crystal; system; functional; remark; zero-point correction to the activation barrier (from an intermediate) [eV]; vibrational zero-point correction to the saddle-point energy relative to the infinitely separated reactants [eV]; ZPVE correction to ΔE_coads of the two molecules in the pre-reaction state [eV]; ΔE_ZPE (separated reactants → separated products) [eV]
α-cristobalite SiO2(101) with 4.9 NH2 per nm²; "etch step (*O)SiF3 + HF(g) + NH3(g) → *OH + NH3(g) + SiF4(g) (HF breaking the last Si-O back bond, with NH3 as the proton's relay; once the site has reacted with 2 HF), 1.63 nm² cell"; r2SCAN+rVV10; the surface is metastable, as it has a lower form; -0.14; 0.13; 0.15; 0.07